| crystal | symmetry | system | method | remark | result |
|---|---|---|---|---|---|
| Cu<sub>2</sub>O(100) with 5.6 bridging OH/nm² (model of native copper oxide) | - | MoCl5 adsorbed on a full inhibitor layer of ethanol (bound by EtOH + OH* → C2H5O* + H2O; 5.6 per nm²), less one molecule per cell,, 1.43 nm² cell | r²SCAN+rVV10 | - | d(Cl_ads–Cu_surf), shortest 2.57 Å; d(Mo_ads–O_surf), shortest 2.26 Å; height of the precursor's Mo relative to the undisturbed layer's topmost non-H atom 0.1 Å; net Bader charge of the adsorbed molecule -0.89 e |
| amorphous In-Ga-Zn-O (In:Ga:Zn = 2:1:1) | - | Ga atom (bonded to 4 O; 3.77 Å from the defect) at an O vacancy holding one H (charge -1; as H on metal; the missing O was bonded to 3 In and 1 Zn; nearest metals Ga at 1.6 Å, In at 1.7 Å, In at 2.4 Å, Zn at 3.0 Å and In at 3.6 Å) | DFT (r2SCAN) | not checked against measurements; a learned potential made the glass; metals trap two of the electrons, and in HSE06 such forms are almost never as stable as charge +1; without the cell's charged background, about 0.2 eV higher per unit of positive charge; with the core hole its sign may differ | Ga 1s binding energy shift without final-state effects, relative to the Ga average in the defect-free film -0.33 eV; change in the atom's initial-state Ga 1s binding energy on introducing the defect 0.02 eV |
| bare AlN(10-10) | - | C atom (in C3H7O; bonded to H, O and 2 C) of reacted iPrOH (split into C3H7O (on Al) and H (on N)), coverage 1.08 per nm² | r²SCAN+rVV10 | other products may be lower | d(C–H) 1.10 Å; d(C–O) 1.40 Å; d<sub>min</sub>(C–C) 1.52 Å; maximum C–C bond length 1.54 Å; height along the surface normal, measured from the adsorbate-free slab's topmost heavy atom 2.6 Å |
| CaAuBi | P63mc | r2SCAN structure | PBEsol + Boltzmann transport with a constant mean free path | not checked against measurements; without dispersion, so weakly bound layers or chains may lie too far apart | transverse Lorentz-force magnetoresistance Δρ/ρ (mean over three axes, B × MFP = 100 T nm) 6.5 %; transverse Lorentz-force magnetoresistance Δρ/ρ (mean over three axes, B × MFP = 1000 T nm) 170 %; three-axis-averaged longitudinal orbital magnetoresistance at Bλ = 100 T·nm 2.5 %; three-axis-averaged longitudinal orbital magnetoresistance at Bλ = 1000 T·nm 26 % |
| TaN | P-62m | F trapped at a vacancy of Ta, the lowest of the inequivalent Ta sites, F next to 3 Ta and 6 N, including the vacancy's formation, F taken from F2 gas, removed Ta referred to the pure element | RPBE on rescaled r²SCAN geometries | not checked against measurements | E<sub>sol</sub> (no ZPE) 0.25 eV; dissolution energy with r2SCAN zero-point correction 0.31 eV |
| SiCl<sub>2</sub>(CH<sub>3</sub>)<sub>2</sub>* dissociation into SiCl<sub>2</sub>CH<sub>3</sub>* and CH<sub>3</sub>* on Ru(0001) | - | - | harmonic transition-state theory on RPBE//rev-vdW-DF2 | the path may rise further; only an estimate, as no saddle converged; further bonds break past the saddle; the reactant is unbound in this method, so this means little | log10(k<sub>1</sub>/s⁻¹), forward step, T = 200 °C 8.0; log10(k<sub>1</sub>/s⁻¹), forward step, T = 300 °C 8.7; log10(k<sub>1</sub>/s⁻¹), forward step, T = 400 °C 9.2 |
| methylated a-SiO<sub>2</sub> slab modeling SiOCH, bearing 2.8 Si-CH<sub>3</sub> groups and 1.4 OH groups per nm² | - | reaction OH* + iPrOH → OiPr* + H2O (iPrOH = isopropanol), 1.45 nm² cell | HSE06-D3(BJ)//r²SCAN+rVV10 | not checked against measurements; one patch of a glass that a learned potential made; the slab may have a lower form | reaction energy with the products still adsorbed, referenced to the separated reactants -0.57 eV; ΔE<sub>r</sub> for non-interacting reactants going to non-interacting products -0.32 eV; energy of desorption of the volatile product 0.25 eV |
| RuAl | Pm-3m | randomly placed Cl atoms on Ru sites, 11.8 per 100 lattice sites, or 24% of the Ru sites | DFT (PBEsol) | the lattice partly rebuilt itself on relaxing | atomic RMSD from ideal lattice sites 0.37 Å; largest principal strain against the perfect crystal at equal volume (in any cell, uncertain by up to 2 points) 1.3 % |
| free-standing wurtzite (P6_3mc) GaN(10-10) slab with 5 cation layers | - | bare | r²SCAN+rVV10 | not checked against measurements | cation sublattice layer spacing L1–L2 (L1 at the surface, both faces averaged) 2.682 Å; cation sublattice layer spacing L2–L3 (L1 at the surface, both faces averaged) 2.742 Å |
| SiPh(OMe)3 adsorbed on TiN(111), with a full layer of O in the places of the next N | - | coverage 0.68 per nm², intact | r²SCAN+rVV10 | not checked against measurements; an idealized termination; a bond of the surface opens | adsorption energy (negative if bound) -1.60 eV |
| gas-phase abstraction Ir(EtCp)(cod) + H → Ir(cyclo[C(CH2CH2)CHCHCHCH])(cod) + H2 | - | cod: 1,5-cyclooctadiene | transition-state theory with Eckart tunneling on ωB97M-V//ωB97X-D3(BJ) | not checked against measurements | log₁₀[k<sub>∞</sub>(100 °C)/(cm³ molec⁻¹ s⁻¹)] -16.1; log₁₀[k<sub>∞</sub>(200 °C)/(cm³ molec⁻¹ s⁻¹)] -15.1; log₁₀[k<sub>∞</sub>(300 °C)/(cm³ molec⁻¹ s⁻¹)] -14.4; log₁₀[k<sub>∞</sub>(400 °C)/(cm³ molec⁻¹ s⁻¹)] -13.8 |
| non-polar orthorhombic (Pbcn) HfO2 with Al on 6.25% of the cation sites, compensating vacancies on 1.56% of the O sites and uncompensated vacancies on 1.56% of the O sites | - | stress-free, one quasi-random Hf30Al2O62 cell | DFT (PBEsol) | not checked against measurements | pseudocubic short-axis length 4.895 Å; b<sub>pc</sub> (a<sub>pc</sub> ≤ b<sub>pc</sub> ≤ c<sub>pc</sub>) 5.161 Å; longest pseudocubic lattice parameter 5.646 Å |
| amorphous In-Ga-Zn-O (In:Ga:Zn = 1:2:1) | - | Zn atom (bonded to 4 O at 1.96 to 2.10 Å), defect-free, quenched sample 4 | DFT (r2SCAN) | such values missed their lab check; a learned potential made the glass | nuclear quadrupole coupling constant C_Q of ⁶⁷Zn 23.7 MHz; EFG tensor asymmetry 0.40 |
| Al-doped tetragonal (P42/nmc) HfO<sub>2</sub> with Al on 6.25% of cation sites and compensating vacancies on 1.56% of O sites | - | clamped to the polar phase's (111) plane at -3% biaxial strain, in its own lowest orientation, one quasi-random Hf30Al2O63 cell | DFT (r2SCAN) | the same calculation in r2SCAN+rVV10 missed its lab check; the tetragonal cell is distorted, and is tetragonal only on average | energy relative to the antipolar Pbca film -41.9 meV per formula unit |
| tetragonal WSi<sub>2</sub> | No. 139 | C11b structure, in tension along [100], other stresses relaxed | DFT (r2SCAN) | not checked against measurements; in r2SCAN an instability sets in before the peak | ε<sub>eng</sub> at peak tensile stress 15.7 % |
| SiCl<sub>3</sub>* decomposition to SiCl<sub>2</sub>* + Cl* on the Si termination of C49-TiSi<sub>2</sub>(021) in the a < c < b cell setting | - | - | RPBE//rev-vdW-DF2 | not checked against measurements | reaction energy with each species adsorbed separately -0.47 eV |
| gas-phase dissociative electron attachment e⁻ + MoO2MeCl → MoO2Cl + CH3⁻ | - | - | CCSD(T)//ωB97X-D3(BJ) | not checked against measurements; some of this molecule's thresholds have a large triples correction | thermodynamic threshold (T = 0 K) 2.92 eV |
| amorphous InGaZnO4 of low density (5.53 g/cm³) | - | O atom (bonded to 1 In, 1 Ga and 2 Zn at 1.83 to 2.19 Å), defect-free, quenched sample 8 | LAK on r²SCAN geometries | such values missed their lab check; a learned potential made the glass | ¹⁷O quadrupole coupling constant (C_Q) -2.00 MHz |
| second transition state in the aqueous cleavage of the Si-Sb bond of SiH2(OH)-SbH2 (a cluster model of antimony-doped silicon) by HF | - | 3 further explicit waters, etchant at 1 mol/L, associative path; at this point: Si-Sb breaks | ωB97M-V/SMD//B3LYP-D4 | - | Wiberg bond index (WBI) for the Si-Sb bond to the departing group 0.12; intrinsic atomic orbital (IAO) charge on the Si center 1.42 e; IAO charge on the leaving Sb -0.56 e |
| monoclinic HfO<sub>2</sub> | No. 14 | point defect Ni<sub>Hf</sub>, net spin 1 μB at charge -1 and 2 μB at charge -2 | hybrid DFT (HSE06) | the spin is unsure; such values missed their lab check | relaxation energy in charge state -1, from the equilibrium geometry of charge state -2 1.06 eV; Huang-Rhys parameter for charge state -1, from the relaxed geometry of charge state -2 22; effective vibrational energy ħΩ of the charge -1 state along the -1/-2 configuration coordinate 42 meV; relaxation energy in charge state -2, from the equilibrium geometry of charge state -1 1.27 eV; Huang-Rhys parameter for charge state -2, from the relaxed geometry of charge state -1 30; effective vibrational energy ħΩ of the charge -2 state along the -1/-2 configuration coordinate 38 meV |
| β-Ga<sub>2</sub>O<sub>3</sub> | No. 12 | point defect Ni<sub>Ga</sub>, on the Ga site with 6 O neighbours at a mean 2.00 Å, net spin 0 μB at charge +1 and 1 μB at charge 0 | DD-r²SCAN | a lower electronic state was found; such values missed their lab check | vertical transition energy for radiative electron capture, initial charge state +1 3.11 eV; vertical optical ionization energy, electron to the conduction band, initial charge state 0 5.33 eV |
| amorphous In-Ga-Zn-O (In:Ga:Zn = 10:1:1) | - | - | DD-PBE0 | a learned potential made the glass; larger cells give narrower gaps | computed E<sub>g</sub> (incl. band tails) 2.74 eV |
| gas-phase reaction Ru(MeCp)(dmpd) + NH3 → Ru(dmpd)(NH2) + MeCpH | - | dmpd: 2,4-dimethylpentadienyl | ωB97M(2)//PBE0-D3(BJ) | not checked against measurements | ΔH<sub>rxn</sub> at 298 K 270.2 kJ/mol |
| H at the coincidence-site interface formed by joining Cu(111) to Ti(0001) | - | one solute atom per 0.66 nm², matched at 4:3 surface cells, rotated by 30°, Ti strained by -0.6% and -0.6% | RPBE | the same calculation in r2SCAN missed its lab check; an idealized interface, with no sites tried inside the Ti; the conductor would break within itself first | free-surface minus interface segregation energy per solute atom (Rice-Wang, negative = embrittling), with the solute on the Cu fracture surface 0.23 eV |
| V_Ge near the SiO<sub>2</sub>/Si<sub>0.75</sub>Ge<sub>0.25</sub>(001) interface with Si<sub>0.75</sub>Ge<sub>0.25</sub> coherently strained to Si | - | 6.3 Å into the Si0.75Ge0.25 from interface 1, at a site bonded to 1 Ge + 3 Si | DFT (r2SCAN) | one site in one model; a nearby site is lower; a lower state of another sort isn't counted; not converged with the cell's size; the same calculation in HSE06 missed its lab check | U_eff (q = -1) 0.36 eV; U_eff (q = -2) 0.48 eV |
| amorphous In2O3 | - | In atom (bonded to 6 O; 3.77 Å from the defect) at an O vacancy (charge +2; the missing O was bonded to 4 In; nearest metals In at 2.2 Å, In at 2.5 Å, In at 2.9 Å, In at 3.0 Å and In at 3.6 Å) | DFT (r2SCAN) | such values missed their lab check, which had only other elements; a learned potential made the glass | QCC C_Q for In-115 143 MHz; EFG tensor asymmetry 0.34 |
| dissociation of adsorbed CO into C and O adatoms on Mo(110) with 8.9 preadsorbed C atoms per nm² | - | 1.12 nm² cell | rev-vdW-DF2 | this method missed its lab check on clean surfaces' barriers; the layer has a lower arrangement that the search missed; the surface itself rearranges; the layer rearranges into a higher form than its reference, and a lower one may exist; may include a further rebuilding of the surface; any barrier to entering the layer is left out | saddle-point energy with respect to the gaseous reactant -1.60 eV |
| amorphous InZnO_x (In/Zn = 1/1) | - | O atom (bonded to 2 In and 1 Zn; to 3 In and 1 Zn without the defect; 2.09 Å from the defect) at an O vacancy (charge +2; the missing O was bonded to 3 In and 1 Zn; nearest metals In at 2.1 Å, Zn at 2.5 Å, In at 2.6 Å, In at 2.6 Å and In at 3.5 Å) | HSE06 on r²SCAN geometries | such values missed their lab check; a learned potential made the glass; includes a lasting rearrangement of the glass | ¹⁷O quadrupole coupling constant (C_Q) 4.91 MHz |
| SiH(CH<sub>3</sub>)<sub>3</sub> + HI → SiHI(CH<sub>3</sub>)<sub>2</sub> + CH<sub>4</sub> (gas-phase protonolysis) | - | - | transition-state theory with Eckart tunneling on r²SCAN-D4//ωB97X-D3(BJ) | the same calculation in ωB97M-V missed its lab check on rates | log₁₀[k<sub>∞</sub>(100 °C)/(cm³ molec⁻¹ s⁻¹)] -30.6; log₁₀[k<sub>∞</sub>(200 °C)/(cm³ molec⁻¹ s⁻¹)] -26.9; log₁₀[k<sub>∞</sub>(300 °C)/(cm³ molec⁻¹ s⁻¹)] -24.4; log₁₀[k<sub>∞</sub>(400 °C)/(cm³ molec⁻¹ s⁻¹)] -22.7 |
| gaseous Fe(iPr-amd)3 | - | iPr-amd: N,N'-diisopropylacetamidinato | PBE0-D3(BJ) | a ground state's spin is unsure | energy of the doublet relative to the sextet 44.1 kJ/mol; energy of the quartet relative to the sextet 56.6 kJ/mol |
| W (110), bare | - | reaction aniline → C6H6N* + H* (by C-H scission), 1.13 nm² cell | RPBE//r²SCAN+rVV10 | r2SCAN+rVV10 missed its lab check on barriers | barrier height measured from the adsorbed state 0.90 eV; apparent activation energy relative to the separated reactants -0.43 eV |
| 3C-SiC | No. 216 | point defect Sn<sub>C</sub>, neutral, 1e20 defects/cm³ | PBEsol (partly with r²SCAN force constants) + T-matrix and Boltzmann transport | the same calculation in r2SCAN missed its lab check; may not be converged in the phonon mesh | lattice contribution to the thermal conductivity at 200 K 212 W/mK; lattice contribution to the thermal conductivity at 400 K 136 W/mK; lattice contribution to the thermal conductivity at 600 K 102 W/mK |